DFT results

Formula	Space group	Functional	Nearest-neighbor distance averaged over Ag atoms [Å]	Nearest-neighbor distance averaged over Au atoms [Å]
Ag3 Au1 C4 N4 S4	Pm, monoclinic	DFT (PBEsol)	2.129	2.049